DFT results

| formula | case | method | weight of N-centered 2p orbitals in the rearranged anion's excess-electron orbital [%] | weight of Cu-centered 3d orbitals in the rearranged anion's excess-electron orbital [%] | weight of H-centered 1s orbitals in the rearranged anion's excess-electron orbital [%] | r_rms of the excess-electron orbital (rearranged anion) [Å] |
|---|---|---|---|---|---|---|
| gaseous Cu(Me-amd)2 | name: bis(N,N'-dimethylacetamidinato)copper | ωB97M-V//ωB97X-D3(BJ) | 66 | 25 | 7 | 2.5 |